Calculated properties

| crystal | system | functional | shortest bond length Hf-O [Å] | longest bond length Hf-O [Å] | bond length Hf-F (to the adsorbate) [Å] |
|---|---|---|---|---|---|
| HfO2(-111) (monoclinic, hydroxylated, 2.3 terminal OH nm⁻² + 2.3 bridging OH nm⁻²) | surface Hf atom (bonded to 6 O, and to F of the adsorbate; 1.6 Å below the adsorbate-free surface's top heavy atom; one of 2 alike) beside intact adsorbed BF3, at a coverage of 0.76/nm² | r2SCAN+rVV10 | 2.00 | 2.45 | 2.28 |